[r2SCAN+rVV10//rev-vdW-DF2] Al(CH3)2 adsorbed on Al-terminated γ-TiAl(110) precovered with 17.5 Al per nm², 1.37 nm² cell (remark: the same calculation in rev-vdW-DF2 missed its lab check on clean surfaces; an adsorbed state may be short-lived; the slab's lower magnetic state isn't used): reaction energy of formation from solid aluminum, gaseous CH₄ and gaseous H₂ = 0.92 eV, change in adsorbate binding energy from the clean surface (positive = weakened, negative = strengthened) = 0.34 eV
[r2SCAN+rVV10] otherwise clean GaN(10-10), reaction NH3(g) + C2H5* → NH2* + C2H6(g) (exchange with a surface group; the molecule's H atom bonds to the surface group's C atom, and the rest of the molecule stays on the surface) at a surface Ga atom, a neighbouring N bears H, 1.32 nm² cell (remark: not checked against measurements): activation barrier from the adsorbed state = 1.63 eV, E_TS − E(separated reactants) = -0.06 eV, reverse activation energy from the adsorbed products = 0.23 eV